Calculated properties

| compound | symmetry | theory | ΔE_f [eV per atom] | measured |
|---|---|---|---|---|
| strontium zirconium niobium nitride Sr3Zr2NbN6 | C2/m | r²SCAN+rVV10 | -1.51 | - |
| Sr39LaCu15HgO64 | C2 | r²SCAN+U | -2.31 | - |
| vanadium oxide V2O5 | C2 | r²SCAN+rVV10 | -2.46 | V2O5 (Pmmn): formation enthalpy = -373 kcal/mol, or -2.31 eV/atom (298 K) |
| Zr2Si3 | Pmmn | DFT (PBEsol) | -0.84 | - |
| gadolinium lutetium oxide Gd5Lu3O12 | R-3 | DFT (r2SCAN) | -3.76 | - |
| cesium scandium sulfide CsScS2 | C2/c | DFT (r2SCAN) | -1.91 | - |
| sodium magnesium aluminum telluride NaMg2AlTe4 | I-42m | r²SCAN+rVV10 | -0.90 | - |
| Sc4Zr3O12 | R3 | hybrid DFT (HSE06) | -3.66 | - |